According to HSE06 ΔSCF on r²SCAN+rVV10 geometries, a surface Hf atom (bonded to 6 O, and to O of the adsorbate; 1.0 Å below the adsorbate-free surface's top heavy atom; one of 2 alike) beside intact adsorbed acetylacetone (enol) on clean m-HfO$_2$($\bar{1}$11) (θ = 0.76 nm⁻²) (remark: its lab check passed, but had no case like this; at best metastable, as a reacted form is lower; less sure for a transition metal in a compound) has a core-level Hf 4f7/2 binding-energy shift (relative to the substrate's own line) of 0.09 eV.